We ran r2SCAN+rVV10 on Ca and Ti co-doped wurtzite AlN (8.33% and 8.33% of cation sites, respectively) ((0001) film at +1% biaxial strain, one quasi-random Al40Ca4Ti4N48 cell) (remark: not checked against measurements) and found that its lattice constant a is 3.212 angstrom and its lattice parameter c is 4.979 angstrom. We ran r²SCAN on a vacancy of Zr in monoclinic ZrO2 (P21/c) (net spin 0 μB at charge -2 and 1 μB at charge -3, in a metastable form at charge -2) (remark: one charge is never the lowest (negative U)) and found that its configuration-coordinate difference ΔQ between the q = -2 and q = -3 equilibrium geometries is 5.27 amu^½ Å and its ΔR_max between charge states -2 and -3 is 0.88 angstrom. When bulk monoclinic (P21/c) HfO2 (clamped to the polar phase's lattice in its (001) plane, twofold axis a along the polar phase's long axis) is calculated with r2SCAN+rVV10 (remark: not checked against measurements), the edge a of its 12-atom cell is 5.221 Å, the edge b of its 12-atom cell is 5.012 Å and the edge c of its 12-atom cell is 5.230 Å. When Rh on the Al site (Rh(Al)) in alpha-Al2O3 (net spin 1 μB at charge +1 and 0 μB at charge 0) is calculated with r²SCAN (remark: this method missed its lab check), the trap level E_t − E_v (1+/0) is 1.10 eV and the trap depth E_c − E_t (1+/0) is 6.05 eV. When the etch reaction LaF3(s) + H(Me2amd)(g) → LaF2(Me2amd)(g) + HF(g) (Me2amd = N,N'-dimethylacetamidinate) of bulk LaF3 (P-3c1) is calculated with r2SCAN+rVV10, the overall energy of reaction per atom etched is 4.97 eV. We ran r2SCAN molecular dynamics on a primary Al recoil in AlN (P63mc, no. 186) (wurtzite structure, bonded to 4 N, 192-atom cell at 0 K, kicked about 3° off the line of one of its bonds, away from that neighbour, 67° from pointing at a bonded neighbour, 72° from the c axis, on a line that passes 1.3 Å from the Al atom 4.2 Å ahead, one trajectory after a recoil of 29.7 eV) and found that its time of maximum E_pot is 60.6 fs, its recoil atom displacement at peak potential energy is 3.34 angstrom, its Al–Al distance of closest approach in the simulation cell is 1.82 angstrom, its minimum Al–N distance reached in the cell is 1.59 angstrom and its N–N distance of closest approach in the simulation cell is 2.59 angstrom. We ran r²SCAN on a defect pair of the O self-interstitial and Sn on the Si site (O(i)–Sn(Si)) in alpha-quartz SiO2 (P3221, no. 154) (charge +2, C1 symmetry, local vibrational mode: the only one, mainly a stretch of O-O) (remark: its lab check passed, but had no case like this) and found that its ν_harm is 1465 cm-1, its harmonic vibrational frequency with ¹⁸O substituted for ¹⁶O at the defect O atom is 1424 cm-1 and its harmonic vibrational frequency with one ¹⁶O atom 1.23 Å from the defect's O replaced by ¹⁸O is 1425 cm-1. We ran RPBE//rev-vdW-DF2 on the surface step CH2CHO* + O* → CHCHO* + OH* on the (110) face of tungsten (remark: not checked against measurements) and found that its ΔE_rxn (species adsorbed separately) is 0.78 eV.